Simulation summary

When EuAl2Si2O8 [P-3] is calculated with HSE06 hybrid DFT, the calculated energy band gap is 3.0 eV.